Calculated properties

Calculations on TiTa2SnS8 (P2/m) with rVV10 yield an electronic DOS in a window of about ±0.4 eV centered on the Fermi energy of 0.489 states/eV per atom, a Voigt–Reuss–Hill shear modulus of 25.13 GPa, an aggregate Young's modulus Y (VRH) of 62.28 GPa and a Poisson's ratio from the Hill-averaged bulk and shear moduli of 0.239. Calculations on Hf3PtSe8 (P1) (-3% biaxial strain in the (001) plane, other dimensions held) with HSE06+D3 yield a computed direct gap Eg,dir of 0.980 eV, an energy difference ΔE with respect to the unstrained lattice of 12.01 meV per atom and an average in-plane normal stress (+ tensile, − compressive) of -2.773 GPa. With HSE06, we obtain for Lu3Cu3SeS5 (P31m) (+3% shear strain between [1-100] and [11-20]) an average nearest-neighbour interatomic distance of 2.410 Å, a shortest S–X distance (X in the first shell) of 2.300 Å and a longest S–X distance (X = first-shell neighbor) of 2.370 Å. Calculations on Ti4AlPbC2 (P-6m2) with r²SCAN yield a formation energy of -0.76 eV per atom. Calculations on BaMoSbO6 (P-31c) with r²SCAN yield an electronic DOS in a window of about ±0.4 eV centered on the Fermi energy of 0.256 states/eV per atom. With LDA, we obtain for Co4Cu (I4/m) (remark: doubtful: it includes the strain energy of another functional's geometry) a formation energy of 0.12 eV per atom. With SevenNet-l3i5 (machine-learned potential), we obtain for V5Cu (P4/mmm) an elastic modulus C44 of 42.71 GPa, a Poisson's ratio from the Hill-averaged bulk and shear moduli of 0.363, a vL (polycrystal) of 5.608 km s⁻¹, a transverse wave speed cT in a polycrystalline solid of 2.598 km s⁻¹ and a Debye temperature from elastic constants of 367.8 K. Calculations on Heusler MnNi2Sb (Fm-3m) with WC yield a magnetic moment of 1.00 Bohr magnetons per atom. As measured, it has a saturation moment per atom of 0.825 μB.